First-principles data

[GGA-PBEsol] zirconium oxide, film, in (001) orientation,, roughly 8 Å in thickness, outermost Zr sites occupied by Sn: ionization energy = 6.16 eV